DFT results

PBE0 gives ordered Bi2Se2.5S0.5 (Pm) (remark: doubtful: it includes the strain energy of another functional's geometry) a ΔH_mix relative to Bi2Se3 (R-3m) and Bi2S3 (R-3m) of 5.071 meV per atom. PBE0 predicts that ordered Bi2Se0.5S2.5 (Pm) (remark: doubtful: it includes the strain energy of another functional's geometry) has a ΔH_mix relative to Bi2Se3 (R-3m) and Bi2S3 (R-3m) of -2.470 meV per atom.